First-principles data

formula & method & remark & relative energy of substitutional O, referenced to the most stable O state there [eV] & interstitial O energy relative to the most stable O site there [eV] \\
\hline
O diffusion in fcc Al (bulk) & RPBE & the same calculation in r2SCAN missed its lab check & 0.50 & 0.00 \\